First-principles data

SiIBr3 (#160)
functional: r2SCAN
I EFG Vzz: 83.27 10²¹ V/m²
I quadrupolar asymmetry parameter ηQ: 0.00
frequency of the upper ¹²⁷I NQR line: 415.6 MHz